{"compound": "CmPd3", "system": "(111) film, about 7 Å thick, with Pb for the outermost Cm", "method": "PBEsol", "remark": "doubtful", "N(E) within ~0.2 eV of EF [states/eV per atom]": 0.444}